Computed values

Formula & Symmetry & Case & Theory & Remark & Result \\
\hline
cubic NdRh3C & Pm-3m, cubic & +1.5% biaxial strain in the (001) plane, other dimensions held & GGA-PBEsol & doubtful & average DOS within approximately ±0.2 eV of the Fermi level 0.173 states/eV per atom \\
rhombohedral NaMoO3 & R-3c, rhombohedral & started as R-3c & r²SCAN & - & average DOS within approximately ±0.2 eV of the Fermi level 0.214 states/eV per atom \\
Ta2Nb2CN3 & Cm & +1.5% uniaxial strain along [100] & GGA-PBEsol & - & average DOS within approximately ±0.2 eV of the Fermi level 0.319 states/eV per atom \\
tetragonal RuCoGeSi & P4mm, tetragonal & on the lattice of RuIrGeSi & GGA-PBEsol & - & average DOS within approximately ±0.2 eV of the Fermi level 0.515 states/eV per atom; spin polarization near EF -22.39 %; highest spin magnetic moment among all atomic sites 0.667 Bohr magnetons; intraband plasma frequency ωp (isotropic average) 3.932 eV; Drude ħω_p (ab-plane component) 4.115 eV; free-carrier plasma energy in the c direction 3.537 eV \\
trigonal FeCo2Si6 & P-3m1, trigonal & +2% uniaxial strain along [0001] & GGA-PBEsol & - & average DOS within approximately ±0.2 eV of the Fermi level 0.517 states/eV per atom; energy difference ΔE with respect to the unstrained lattice 2.736 meV atom⁻¹; uniaxial stress σ (positive in tension) 3.720 GPa \\
rock-salt LaSe & Fm-3m & - & GGA-PBEsol & - & average DOS within approximately ±0.2 eV of the Fermi level 0.586 states/eV per atom; mean magnitude of the group velocity on the Fermi surface 6.991 10⁵ m/s; VRH shear modulus G 35.05 GPa; Hill-averaged Young's modulus 91.47 GPa; second-order elastic constant C11 197.3 GPa; second-order elastic constant C12 18.44 GPa \\
orthorhombic WRu & Cmmm, orthorhombic & on the lattice of WMo & GGA-PBEsol & - & average DOS within approximately ±0.2 eV of the Fermi level 1.258 states/eV per atom; mean magnitude of the group velocity on the Fermi surface 4.215 10⁵ m/s \\
Nb2AlC MAX phase & - & +2% biaxial strain in the (11-20) plane & GGA-PBE & - & average DOS within approximately ±0.2 eV of the Fermi level 0.414 states/eV per atom \\
MoReS4 & - & sheet & PBE+SOC & - & average DOS within approximately ±0.2 eV of the Fermi level 0.490 states/eV per atom \\
tetragonal ordered InP0.5Sb0.5 & P4/mmm, tetragonal & on the lattice of In2AsSb & GGA-PBEsol & - & average DOS within approximately ±0.2 eV of the Fermi level 0.604 states/eV per atom; mean magnitude of the group velocity on the Fermi surface 7.304 10⁵ m/s \\
cubic Y2MnFeO6 & Fm-3m, cubic & - & DFT-LDA & - & average DOS within approximately ±0.2 eV of the Fermi level 0.238 states/eV per atom; spin polarization near EF -97.12 %; highest spin magnetic moment among all atomic sites 3.494 Bohr magnetons \\
tetragonal GdLiAl3 & I4mm, tetragonal & - & GGA-PBEsol & doubtful & average DOS within approximately ±0.2 eV of the Fermi level 0.251 states/eV per atom; spin polarization near EF -19.11 % \\
CuAlO2 & P4mm & - & GGA-PBEsol & doubtful & average DOS within approximately ±0.2 eV of the Fermi level 0.323 states/eV per atom \\
tetragonal Fe2CoNi & P4/mmm, tetragonal & - & LAK & - & average DOS within approximately ±0.2 eV of the Fermi level 0.896 states/eV per atom; mean magnitude of the group velocity on the Fermi surface 3.395 10⁵ m/s; spin polarization near EF -71.07 %; highest spin magnetic moment among all atomic sites 3.090 Bohr magnetons \\
trigonal TaSiC2 & P3m1, trigonal & -3.6% uniaxial strain along [0001] & GGA-PBEsol & - & average DOS within approximately ±0.2 eV of the Fermi level 0.226 states/eV per atom; energy difference ΔE with respect to the unstrained lattice 16.43 meV atom⁻¹; uniaxial stress σ (positive in tension) -11.68 GPa \\
trigonal RuNi2Si6 & P-3m1, trigonal & - & revPBE & - & average DOS within approximately ±0.2 eV of the Fermi level 0.251 states/eV per atom \\